Calculated properties

r2SCAN predicts that the (10-11) surface of Ir4Rh [R-3m] (7.0 Å film) has a surface energy σ of 3.02 J/m^2.
WC gives the (001) surface of BiInS3 [Pnma] (19.5 Å film) (remark: doubtful: it includes the strain energy of another functional's geometry) a surface energy σ of 0.12 J/m^2.
HSE06 predicts that the (010) surface of SrInSn$_4$ intermetallic [#71] (film 10.5 angstroms in thickness) (remark: doubtful: it includes the strain energy of another functional's geometry) has a surface energy σ of 0.60 J/m^2.
PET-MAD-S 1.6 (machine-learned potential) gives a (11$\bar{2}$0)-oriented α-CTa$_2$ surface (film 4.6 angstroms in thickness) a surface energy σ of 3.75 J/m^2.
PBEsol gives the (10$\bar{1}$0) surface of zirconium copper aluminum silicide (Zr$_3$CuAl$_3$Si$_2$) [#189] (film 17.4 angstroms in thickness) a surface energy σ of 1.95 J/m^2.
HSE03 predicts that the (101) surface of magnesium zirconium arsenide (MgZr$_2$As$_2$) [#127] (film 12.8 angstroms in thickness) (remark: doubtful: it includes the strain energy of another functional's geometry) has a surface energy σ of 1.60 J/m^2.
MS1 gives a (11$\bar{2}$0)-oriented ordered Na$_{0.5}$Li$_{0.5}$BeP surface [#164] (film 3.6 angstroms in thickness) a surface energy σ of 0.70 J/m^2.
MS1 gives the (001) surface of LuTaO4 [C2/m] (13.4 Å film) (remark: doubtful: it includes the strain energy of another functional's geometry) a surface energy σ of 1.20 J/m^2.
r2SCAN gives the (100) surface of Hf$_2$RuAu$_6$ intermetallic [#12] (film 12.0 angstroms in thickness) a surface energy σ of 1.33 J/m^2.
r²SCAN+D3(BJ) predicts that the (100) surface of HfTaAg intermetallic [#129] (film 13.5 angstroms in thickness) has a surface energy σ of 2.53 J/m^2.
r²SCAN+D3(BJ)-ATM predicts that the (001) surface of Sr$_3$Au$_2$Sn$_2$ intermetallic [#12] (film 15.1 angstroms in thickness) has a surface energy σ of 0.83 J/m^2.
HSE06 predicts that the (110) surface of Ti$_3$MoNi$_2$ intermetallic [#123] (film 4.4 angstroms in thickness) (remark: doubtful: it includes the strain energy of another functional's geometry) has a surface energy σ of 2.06 J/m^2.